{"formula": "Pd6Sb2P", "sg": "P-62m", "case": "(10-10) facet, slab thickness = 18.0 Å", "xc": "optB88-vdW", "calculated electronic band gap [eV]": 0.00}
{"formula": "Hf2ZnIn", "case": "(110)-oriented film, ~8 Å thick, outermost In replaced by Ga", "xc": "HISS+SOC", "calculated electronic band gap [eV]": 0.00}